Computed values

## orthorhombic Co₄Hf₂MgZn (Amm2)
LDA results
remark: doubtful: it includes the strain energy of another functional's geometry
formation enthalpy: -0.31 eV atom⁻¹

## tetragonal Al₂CdO₄ (P4̄2m)
B3PW91 results
V/N: 13.2 Å3/atom

## monoclinic ordered SnS₀.₈Se₁.₂ (C2/m)
r2SCAN+D3(BJ) results
orientationally averaged effective hole mass (harmonic average): 0.474 m₀

## tetragonal Pt₃ReSi₄Y₂ (P4̄m2)
r2SCAN results
V/N: 17.1 Å3/atom

## trigonal BaFeGeO₆ (P312), in the unit cell of BaRuGeO₆
PBEsol results
magnetic moment: 0.22 μ_B/atom

## Au3CoIn2 (P3m1)
HSE06 results
magnetic moment: 0.30 μ_B/atom

## orthorhombic Be₂SSe₂Zn (Cmc2₁)
r2SCAN results
calculated electronic band gap: 3.66 eV

## RhCu2Al4 (C2/m)
PET-OMat-S (machine-learned potential) results
minimum optical phonon frequency ω_min at the Γ point (imaginary modes negative): 93.46 cm^-1

## Pb2SnTiO6 (Fm-3m)
PBEsol results
electron effective mass m*: 0.28 m₀

## monoclinic C₃H₉ClSn (P2₁/m)
HSE06+D3 results
V/N: 12.1 Å3/atom

## orthorhombic AlCu₃Nb (Cmcm)
HSE12 results
calculated electronic band gap: 0.00 eV

## FePd2Ni (P2/m)
PBEsol results
a: 4.497 Å
b-axis length: 2.671 Å
cell length c: 4.611 Å
ρ: 10.47 g cm⁻³
avg. NN distance rNN: 2.604 Å
lattice parameter β (conventional cell): 110.3 °

## tetragonal Hf₄MoN₄ (I4/m)
r2SCAN results
V/N: 12.3 Å3/atom

## tetragonal As₂Cd (I4₁22), +2% biaxial strain parallel to (110), zero out-of-plane strain
r2SCAN results
optical transition energy (median): 3.199 eV
strain energy per atom: 6.505 meV/atom
avg. in-plane stress (+ = tension): 2.140 GPa

## cubic CoPt₇ (Fm3̄m), in the unit cell of Ru₇Co
mBEEF results
density of states N(E) averaged over approximately EF ± 0.2 eV: 1.004 states/eV per atom
spin polarisation near the Fermi level: -11.64 %
maximum atom-resolved spin moment: 2.238 Bohr magnetons

## cubic Fe₄IrTi (F4̄3m), tetrahedral magnetic structure
PBEsol results
density of states N(E) averaged over approximately EF ± 0.2 eV: 1.498 states/eV per atom
maximum atom-resolved spin moment: 1.391 Bohr magnetons
energy relative to the FM-initialized state: 98.33 meV per Fe atom

## monoclinic Ag₄Ge₂S₄SeTe (Cm), +2% biaxial strain parallel to (001), zero out-of-plane strain
PBEsol results
remark: doubtful: the gap is so narrow that the bands may be inverted
orientationally averaged effective hole mass (harmonic average): 0.123 m₀

## IrAl2 (Fm-3m)
LDA results
V/N: 16.4 Å3/atom

## tetragonal As₂NiSrV (I4̄m2)
MACE-MPA-0 (machine-learned potential) results
polycrystalline shear modulus in the Voigt-Reuss-Hill approximation: 27.64 GPa
Young's modulus (Voigt–Reuss–Hill average): 71.83 GPa
C11: 106.6 GPa
C12: 40.10 GPa
C13: 43.79 GPa
C33: 75.46 GPa

## K3SiF7 (P4/mbm)
HSE06@PBE results
calculated minimum direct band gap: 8.552 eV

## monoclinic Al₇Ir₄NiRh₂ (C2/m)
PBEsol results
density of states N(E) averaged over approximately EF ± 0.4 eV: 0.354 states/eV per atom

## tetragonal Ag₂MnPt (P4/mmm), pressure: 2.5 GPa
r2SCAN results
a: 3.902 Å
cell length c: 4.165 Å
ρ: 12.20 g cm⁻³
avg. NN distance rNN: 2.759 Å
average Ag-site bond length (12 nearest neighbors): 2.822 Å

## triclinic Al₂Rb₂SSe₃ (P1), pressure: 1 GPa
HSE06 results
V/N: 30.0 Å3/atom

## rhombohedral AgMg₄Pd₂Rh (R3̄m), (112̄0) in-plane biaxial strain of +1.5%
r2SCAN results
density of states N(E) averaged over approximately EF ± 0.2 eV: 0.402 states/eV per atom
strain energy per atom: 3.555 meV/atom
avg. in-plane stress (+ = tension): 2.387 GPa

## hexagonal Bi₂O₉Si₃ (P6₃/m), (101̄0) in-plane biaxial strain of -0.75%
r2SCAN results
orientationally averaged effective hole mass (harmonic average): 1.846 m₀
strain energy per atom: 0.948 meV/atom
avg. in-plane stress (+ = tension): -1.129 GPa

## monoclinic As₂Ni₈P (C2/m), (001) in-plane biaxial strain of -0.8%
PBEsol+DMFT results
calculated electronic band gap: 0.00 eV

## tetragonal PW (I4₁md)
HSE06 results
density of states N(E) averaged over approximately EF ± 0.2 eV: 0.412 states/eV per atom
average vF: 5.744 10⁵ m/s

## monoclinic AlInSe₈W₂ (Cm)
AM05 results
formation enthalpy: -0.35 eV atom⁻¹

## orthorhombic ordered Cs₀.₇₅Na₀.₂₅Te (Immm)
PBEsol+D3(BJ) results
V/N: 44.0 Å3/atom

## tetragonal Cd₃FeLu₄ (P4/mmm)
r2SCAN results
ρ: 10.21 g cm⁻³
avg. NN distance rNN: 3.041 Å
a: 3.348 Å
cell length c: 15.85 Å
average Cd-site bond length (14 nearest neighbors): 3.354 Å

## trigonal Cd₂PdY₃ (P3̄m1)
PBEsol results
formation enthalpy: -0.52 eV atom⁻¹

## alpha-AuTi, uniaxially strained by +1.6% along [001], zero transverse strain
HSE06 results
density of states N(E) averaged over approximately EF ± 0.2 eV: 0.388 states/eV per atom
average vF: 5.854 10⁵ m/s